- Al2FMnO4 (#145): PBE+U unit cell dimension a 7.329 Å, length of lattice vector c 7.049 Å
- Mg3Sn (#221): DFT-r2SCAN volume per atom 22 Å³ per atom